AgGeH$_2$SI$_3$ (Cc) by hybrid DFT (HSE06) -> formation energy -0.29 eV/atom
Ca3MgO4 (I-43m) by DFT (r2SCAN) -> shear modulus 86 GPa, Young's modulus 209 GPa